| Crystal | Functional | Remark | Result |
|---|---|---|---|
| GaAs1−xPx (x = 0.1875)/Al0.25Ga0.75As0.5625P0.4375 heterostructure on Al0.1875Ga0.8125As(001) | HSE06 with spin–orbit coupling | - | electron barrier from the first layer into the second 0.142 eV; hole barrier from the first layer into the second 0.221 eV; computed first layer's gap 1.451 eV; computed second layer's gap 1.814 eV |
| KTaxNb1−xO3 (x = 0.25)/Ba0.5Sr0.5Sn0.25Ti0.75O3 heterostructure on Ba0.5Sr0.5Sn0.25Ti0.75O3(001) | a dielectric-dependent hybrid with spin–orbit coupling | this method failed a lab check: barrier for electrons | electron barrier from the first layer into the second 0.555 eV |
| InAs0.1875P0.125Sb0.6875/In0.875Ga0.125P0.4375Sb0.5625 heterostructure on In0.375Ga0.625Sb(110) | HSE06 with spin–orbit coupling | - | electron barrier from the first layer into the second -0.050 eV; hole barrier from the first layer into the second 0.188 eV; computed first layer's gap 0.114 eV; computed second layer's gap 0.253 eV |
| Hg0.1875Zn0.3125Mg0.5S/HgxZn1−xS (x = 0.375) heterostructure on GaAs(001) | HSE06 with spin–orbit coupling | - | electron barrier from the first layer into the second -0.590 eV; hole barrier from the first layer into the second -0.522 eV; computed first layer's gap 2.944 eV; computed second layer's gap 1.832 eV |
| InxGa1−xAs (x = 0.8125)/InxAl1−xAs (x = 0.9375) heterostructure on InAs0.9375Sb0.0625(001) | HSE06 with spin–orbit coupling | - | electron barrier from the first layer into the second 0.059 eV; hole barrier from the first layer into the second 0.080 eV; computed first layer's gap 0.212 eV; computed second layer's gap 0.350 eV |
| AlAs/InxGa1−xAs (x = 0.3125) heterostructure on GaAs(001) | HSE06 with spin–orbit coupling | - | electron barrier from the first layer into the second -0.401 eV; hole barrier from the first layer into the second -0.692 eV; computed first layer's gap 1.971 eV; computed second layer's gap 0.878 eV |
| Al0.625Ga0.375P0.0625Sb0.9375/InP1−xSbx (x = 0.25) heterostructure on GaSb(001) | HSE06 with spin–orbit coupling | - | electron barrier from the first layer into the second -0.968 eV; hole barrier from the first layer into the second 0.254 eV; computed first layer's gap 1.336 eV; computed second layer's gap 0.622 eV |
| CdTe/Hg0.5625Zn0.4375Te on CdTe(001) | HSE06 with spin–orbit coupling | - | electron barrier from the first layer into the second -0.502 eV; hole barrier from the first layer into the second -0.362 eV; computed first layer's gap 1.266 eV; computed second layer's gap 0.402 eV |
| AlSb/CdSe heterostructure on GaSb(110) | HSE06 with spin–orbit coupling | this method failed a lab check: barrier for electrons | electron barrier from the first layer into the second -1.278 eV |
| ZnSe0.3125Te0.6875/In0.9375Ga0.0625P on InP(110) | HSE06 with spin–orbit coupling | this method failed a lab check: barrier for electrons | electron barrier from the first layer into the second -0.765 eV |
| Si1−xSnx (x = 0.0625)/Si0.21875Ge0.6875Sn0.09375 heterostructure on Si0.28125Ge0.71875(110) | HSE06 with spin–orbit coupling | - | electron barrier from the first layer into the second 0.277 eV; hole barrier from the first layer into the second -0.628 eV; computed first layer's gap 0.904 eV; computed second layer's gap 0.552 eV |
| In0.75Al0.25P/AlAs0.875P0.125 on GaAs(001) | HSE06 with spin–orbit coupling | - | electron barrier from the first layer into the second -0.097 eV; hole barrier from the first layer into the second 0.069 eV; computed first layer's gap 2.002 eV; computed second layer's gap 1.974 eV |